Calculated properties

Formula & Space group & System & Functional & Result \\
\hline
B$_{6}$O (boron suboxide) & R-3m, no. 166 & ε = +1.6% along [1-100], all other strain components zero & r2SCAN+rVV10 & ΔE vs. the undeformed cell 3.369 meV/atom; σ$_{uniaxial}$ (tensile > 0) 9.591 GPa \\
H2Mg2SiO5 & Imm2 & +2% biaxial strain in the (001) plane, other dimensions held & DFT-r2SCAN & ΔE vs. the undeformed cell 5.119 meV/atom; mean in-plane normal stress in the tension-positive convention 3.881 GPa \\
Ti$_{3}$Co$_{3}$Ge$_{2}$Si & P-6, no. 174 & +2% (0001) biaxial strain & SevenNet-0 (machine-learned potential) & ΔE vs. the undeformed cell 4.478 meV/atom; mean in-plane normal stress in the tension-positive convention 2.468 GPa \\
ordered Mg$_{0.25}$Zn$_{0.75}$O & R3m, no. 160 & -1% axial strain in the [1-100] direction & MACE-MPA-0+D3(BJ) (machine-learned potential) & ΔE vs. the undeformed cell 0.433 meV/atom; σ$_{uniaxial}$ (tensile > 0) -1.122 GPa \\